Crystal & Space group & System & Theory & Remark & Result & observed \\
\hline
C49 HfSi$_{2}$ & Cmcm & +1.5% biaxial strain in the (010) plane & r2SCAN+rVV10+SOC & - & calculated E$_{gap}$ 0.00 eV & unstrained HfSi2 (Cmcm): band gap 0 eV (metallic, no gap) \\
intermetallic CaYAgGa & F-43m & - & DFT (LDA) & doubtful: it includes the strain energy of another functional's geometry & formation enthalpy -0.44 eV/atom & - \\